{"compound": "hydroxylated α-cristobalite SiO2(101) (4.9 OH/nm², single silanols)", "system": "etch step (*NH)(*O)2SiF + HCl(g) → (*NH)(*O)SiClF + *OH (HCl breaking the Si-O back bond; NH in place of one of the site's O neighbours), 1.63 nm² cell", "method": "HSE06-D3(BJ)//r2SCAN+rVV10", "calculated pre-reaction bandgap of the thin slab with surface states [eV]": 6.92, "vacuum-referenced highest occupied eigenvalue of the slab prior to the step [eV]": -8.23, "LUMO level of the slab before the etch step (E_vac = 0) [eV]": -1.31, "calculated band gap of the thin slab at the transition state, including surface states [eV]": 6.71, "calculated Eg of the thin slab with adsorbed products, surface states included [eV]": 7.52}